{"compound": "Sn2ZnNi", "space_group": "P-3m1", "system": "(11-20)-oriented surface, 4.2 Å film", "method": "LDA", "E_vac − EF [eV]": 4.64}
{"compound": "Mo2WNb2", "space_group": "R-3m", "system": "(0001)-oriented surface, 9.2 Å film", "method": "r2SCAN", "E_vac − EF [eV]": 3.88}